ScRb₂Cl₅ (P4/mmm) / WC (remark: without LO-TO splitting) / highest optical phonon frequency at Γ 317 cm-1
Gd₂O₂S (P3̄m1), on the lattice of Er2O2S / DFT (PBEsol) (remark: without LO-TO splitting) / highest optical phonon frequency at Γ 458 cm-1
Ga₂BP₃ (P3m1) / DFT (PBEsol) (remark: without LO-TO splitting) / highest optical phonon frequency at Γ 718 cm-1
Cu2AlBS4 (I-4), -0.8% biaxial strain in the (001) plane / HSE06 hybrid DFT (remark: without LO-TO splitting) / highest optical phonon frequency at Γ 642 cm-1
cubic ZrMnF₆ / DFT (PBEsol) (remark: without LO-TO splitting) / highest optical phonon frequency at Γ 628 cm-1
NiV (P2₁/m) / DFT (PBEsol) (remark: without LO-TO splitting) / highest optical phonon frequency at Γ 305 cm-1
Sn₄Ge₇C (P3m1) / PET-OMat-S (machine-learned potential) (remark: without LO-TO splitting) / highest optical phonon frequency at Γ 524 cm-1
Pd₂Ti (I4/mmm), +3% uniaxial strain along [100], other dimensions held / vdW-DF2 (remark: without LO-TO splitting) / highest optical phonon frequency at Γ 182 cm-1